Calculated properties

When the gas-phase dissociation Si(OMe)3(acac)⁺ → Si(OMe)2(acac)⁺ + OCH3 (acac: acetylacetonato) is calculated with ωB97M-V//ωB97X-D3(BJ) (remark: not checked against measurements), the dissociation energy at 0 K is 0.45 eV.
We ran PBEsol on rescaled r2SCAN geometries on an added oxygen atom in amorphous Ru46W28N26 (model-averaged, half filling of the ground-state site, ideal triplet O2 gas) (remark: not checked against measurements; a site's energy may be too low, if the glass itself settled; a most stable site has a host atom moved to another place, and a lower one may have been missed; the glass itself settled at a site, which makes this unsure; a learned potential made the glass) and found that its log10 of the gas pressure in bar (25 °C) is -67.2, its log10 of the gas pressure in bar (100 °C) is -51.8 and its log10 of the gas pressure in bar (400 °C) is -24.5.